We ran rev-vdW-DF2 on the band of the Hf-O stretch of OH bonded to Hf (mixed with the motion of the slab's own bonds; the higher in wavenumber of 2 such; one mode per cell) at the reacting site after the step Hf-O-H* + SiH(NMe2)3 → Hf-O-SiH(NMe2)2* + HNMe2 (earlier: HfCl4 binds at O-H and loses Cl as HCl, then H2O replaces the grafted group's Cl with OH, releasing HCl (three times)) on α-cristobalite SiO2(101) with 4.9 single silanols per nm² (1.6 nm² cell) (remark: not checked against measurements; the product may have lower forms; less sure, as it couples to atoms that were held) and found that its IR intensity per cell with the field normal to the surface is 14 km/mol.

We ran HSE06 on r²SCAN geometries on the recoil ejection of HfCl4 from the surface of reconstructed, initially unterminated m-HfO2(001) with 2 Cl substituting for each O (5.7 per nm²) (outward-normal kick to the whole HfCl4 group incl. shared ligands, 2 Hf-O and 3 Cl-Hf bonds to the surface, Hf 2.26 Å below the highest atom, 1.06 nm² cell, 0 K) (remark: not checked against measurements) and found that its energy cost of removing a neutral HfCl4 group with both fragment and surface held rigid is 8.29 eV.